Calculated properties

orthorhombic MgRh3In2(010) surface (#65), d_slab = 13.4 Å by PET-OMAD-S (machine-learned potential) => specific surface energy 1.53 J/m²
orthorhombic RhIr3 (#69) by HSE06 => computed E_gap 0.00 eV
BeCu2Cl4 (I-42m), neutral Be-on-Cu antisite, 35-atom cell, from the pure elements by MACE-MPA-0 (machine-learned potential) => E_f -0.76 eV
Mg2NiAg (P4/mmm), neutral Ag-on-Ni antisite, 32-atom cell by PBEsol => average DOS within approximately ±0.4 eV of the Fermi level 0.405 states/eV per atom
tetragonal In2GeS(110) surface (#122), d_slab = 4.2 Å by r2SCAN => valence band maximum below the vacuum level 5.19 eV
tetragonal Ni2AuCu(100) surface (#119), d_slab = 5.5 Å by LDA (remark: doubtful) => net spin moment 0.21 μ_B/atom
tetragonal ScHf2Pt9 (#123), Hf-site Y (Y_Hf), 1/8 substitution by r2SCAN => average DOS within approximately ±0.4 eV of the Fermi level 0.389 states/eV per atom
hexagonal SrPtSb (#187), neutral H in an interstitial position (H_i), 24 atoms per supercell by optPBE-vdW => average DOS within approximately ±0.4 eV of the Fermi level 0.509 states/eV per atom
hexagonal Ti3Ir2Zn3 (#189) by PBEsol+DMFT => highest long-lived on-site d-electron moment in the paramagnetic (PM) phase 0.155 μ_B, highest instantaneous on-site magnetic moment of the d electrons 1.630 μ_B, quasiparticle mass renormalization 1.148
monoclinic FeSeS (#14), neutral S self-interstitial (S_i), 24-atom cell, μi = μi(pure element) by LDA (remark: doubtful: it includes the strain energy of another functional's geometry) => E_f 3.56 eV
monoclinic Mo3VS6Se2 (#6), neutral Se-on-S antisite defect (Se_S) (site 2 of 6), 24 atoms per supercell by HSE06+D3(BJ) (remark: doubtful: the cells may be in different spin or electronic states, so their differences needn't come from the stated change) => average DOS within approximately ±0.4 eV of the Fermi level 0.193 states/eV per atom
monoclinic Ti3Mo2C5 (#12) by r2SCAN => theoretical density 6.483 g/cc, ⟨dNN⟩ 2.145 Å, lattice parameter a 9.666 Å, unit-cell edge length b 4.326 Å, c lattice constant 6.832 Å, angle β between the conventional lattice vectors a and c 134.8 °
tetragonal TiRhCu (#107) by TASK => average DOS within approximately ±0.4 eV of the Fermi level 0.440 states/eV per atom
tetragonal ordered Hf2Mo0.5W0.5Pb (#123) by PET-OMat-S (machine-learned potential) (remark: doubtful: it relaxed to a cell whose proportions differ from the given one's by over 8%) => mixing enthalpy with respect to P4/mmm Hf2MoPb and P4/mmm Hf2WPb 1.793 meV/atom
rhombohedral Au8AgZn6 (#148) by PET-OMat-S (machine-learned potential) => volume per atom 17.9 Å^3/atom
tetragonal Sc2TiNi9 (#123) by PBEsol => average DOS within approximately ±0.4 eV of the Fermi level 0.898 states/eV per atom
rhombohedral strontium hafnate (#167), Hf-site vanadium, 1/6 substitution by r2SCAN+D3(BJ) (remark: doubtful: it includes the strain energy of another functional's geometry) => substitutional energy 3.59 eV
Zr2InN (P63/mmc), Cd substituting for In, 1 in 8 by r2SCAN => average DOS within approximately ±0.4 eV of the Fermi level 0.391 states/eV per atom
monoclinic Y2RhSn(010) surface (#11), d_slab = 5.8 Å by HSE06 (remark: doubtful: it includes the strain energy of another functional's geometry) => specific surface energy 1.21 J/m²
Sn2Pt2SSe7 (Cm), sheet, 2 layers by LDA => orientationally averaged effective hole mass (harmonic average) 0.426 m0
tetragonal ordered Mg0.25Cd0.75Te (#121), Cd-site In (In_Cd) (site 1 of 2), 1/12 substitution by r2SCAN => lattice parameter a 6.584 Å, c lattice constant 13.04 Å, mean distance between the dopant and its 4 nearest neighbours 2.964 Å, change in average atomic volume 1.168 %
Ba3Pt7Cu2 (R-3m), neutral Cu vacancy, 36-atom cell by r2SCAN => average DOS within approximately ±0.4 eV of the Fermi level 0.404 states/eV per atom
ScPd5Ag2 (I4/mmm), (100) surface, 8.0 Å film by r2SCAN => specific surface energy 1.54 J/m²
monoclinic SrHOBr(010) surface (#12), d_slab = 6.4 Å by HISS => computed minimum direct band gap 5.940 eV